compound & case & method & remark & result \\
\hline
the gas-phase dissociation InF3(C2H4) → InF3 + C2H4 & - & CCSD(T)//ωB97X-D3(BJ) & not checked against measurements & bond strength (BDE, 0 K) 0.75 eV \\
HfCp(NMe2)3 adsorbed on bare Rh(111) & coverage 1.01 per nm², intact & r2SCAN+rVV10 & - & E$_{def}$(surface) 0.77 eV; E$_{def}$(adsorbate) 1.84 eV; interaction energy of the deformed adsorbate and surface -6.07 eV; change in nonlocal dispersion energy on adsorption -1.56 eV \\
CH$_{3}$NCH$_{2}$* dissociation to CH$_{2}$NCH$_{2}$* + H* on Si-terminated PtSi(011) (cell axes ordered b < a < c) & - & rev-vdW-DF2 & this method missed its lab check; the barrier may be too low, as DFT didn't follow the whole path & activation barrier relative to the adsorbed reactant 1.15 eV; apparent activation energy relative to the gas-phase reactant -0.81 eV \\
free pair of neutral gallium and selenium atoms & lowest electronic state found, classical scattering by the repulsive part of the potential, by centre-of-mass energy & scalar-relativistic CCSD(T) & not checked against measurements & σ$_{m}$ at 100 eV 3.78 Å²; σ$_{m}$ at 300 eV 2.38 Å² \\